When an isolated slab with 5 metal-atom layers built from bulk P21/c HfO2 in the (100) orientation (uncovered surfaces) is calculated with HSE06 on r2SCAN+rVV10 geometries (remark: this method missed its lab check; the k-mesh can miss a band edge), the ionisation potential from the bulk valence band maximum at the higher-vacuum-level face is 8.68 eV and the IE from the bulk valence band edge (lower-E_vac face) is 8.41 eV. We ran r2SCAN+rVV10 on a substrate-free ZrO2 film 6 cation layers thick, cut parallel to the (110) plane of the tetragonal P42/nmc crystal (symmetry-constrained bare slab at +1.5% biaxial strain, indexed to a 3.6 × 3.6 × 5.2 Å cell) (remark: not checked against measurements; keeps its phase only while its symmetry is held; the k-mesh can miss a band edge) and found that its VBM depth below the mean vacuum level of the two faces is 7.21 eV, its χ (mean of both faces) is 3.78 eV and its calculated band gap Eg (counting any surface states) is 3.43 eV. We ran HSE06 on r2SCAN+rVV10 geometries on a free-standing (110) film of 6 cation layers cut from tetragonal (P42/nmc) Hf0.5Zr0.5O2 (indexed on a 3.6 × 3.6 × 5.2 Å cell, Hf and Zr in alternate planes, with 4 H2O taken up on each face per 26 Å² cell) (remark: this method missed its lab check; some molecules are loosely bound and turn easily; sensitive to the arrangement of H; the k-mesh can miss a band edge) and found that its bulk-referenced ionization potential (average of the two surfaces) is 7.44 eV.